Q: What does r²SCAN+rVV10 give for amorphous Si56Ca44 oxide (remark: a learned potential made the glass; this method failed its lab check; its conductivities tend to be low)?
A: The κAF(100 K) is 0.433 W m-1 K-1, the κAF(150 K) is 0.578 W m-1 K-1, the κAF(200 K) is 0.670 W m-1 K-1, the κAF(250 K) is 0.732 W m-1 K-1, the κAF(400 K) is 0.836 W m-1 K-1 and the κAF(500 K) is 0.873 W m-1 K-1.

Task: estimate the r²SCAN+rVV10 result for a-Si0.52La0.25Ba0.23O1.645 (remark: a learned potential made the glass; this method failed its lab check; its conductivities tend to be low).
Answer: κAF(600 K) 0.598 W m-1 K-1

Q: What does r²SCAN+rVV10 give for a-Zn0.74In0.26O1.13 (remark: a learned potential made the glass; this method failed its lab check; its conductivities tend to be low)?
A: The κAF(100 K) is 0.474 W m-1 K-1, the κAF(150 K) is 0.603 W m-1 K-1, the κAF(200 K) is 0.688 W m-1 K-1, the κAF(250 K) is 0.745 W m-1 K-1, the κAF(400 K) is 0.830 W m-1 K-1 and the κAF(500 K) is 0.854 W m-1 K-1.

Task: estimate the r²SCAN+rVV10 result for amorphous Ta43Zr38Ti19 oxide (remark: a learned potential made the glass; this method failed its lab check; its conductivities tend to be low).
Answer: κAF(100 K) 0.415 W m-1 K-1, κAF(150 K) 0.583 W m-1 K-1, κAF(200 K) 0.708 W m-1 K-1, κAF(250 K) 0.799 W m-1 K-1, κAF(400 K) 0.951 W m-1 K-1 and κAF(500 K) 1.00 W m-1 K-1